First-principles data

Compound, System, Theory, Remark, Transition level above valence band of 4H-SiC (+2/0) [eV]
an O vacancy near the interface of SiO2 on 4H-SiC(11-20), "4.7 Å into the amorphous SiO2 from interface 2, at a site bonded to 2 Si", TASK, one site in one model; not converged with the cell's size; the same calculation in HSE06 missed its lab check, 0.43